Computed values

Calculations on a neutral nitrogen vacancy defect (site 5 of 8) in Ge2SiN4 in Pm, monoclinic (28-atom cell) with DFT (PBEsol) (remark: doubtful) yield a net spin moment of the cell of 0.500 μB and a largest spin moment on one atom of 0.060 μB.